Calculations on a surface Mo atom (bonded to 10 Mo, and to 2 C of the adsorbate; level with the adsorbate-free surface's top heavy atom) beside the adsorbed product of the step Mo(CO)6 → Mo(CO)5* + CO* on uncovered (110) face of molybdenum (coverage = 0.89/nm2) with r2SCAN ΔSCF on r2SCAN+rVV10 geometries (remark: its lab check passed, but had no case like this; the product may have lower forms) yield a Mo 3d5/2 BE (vs. E_F, one-point calibration to experiment) of 227.58 eV, a Mo 3d5/2 BE shift from the substrate signal of -0.31 eV, an initial-state contribution to the substrate-referenced molybdenum 3d5/2 binding-energy shift of -0.27 eV and a final-state term of ΔE_B(Mo 3d5/2) relative to the substrate peak of -0.04 eV.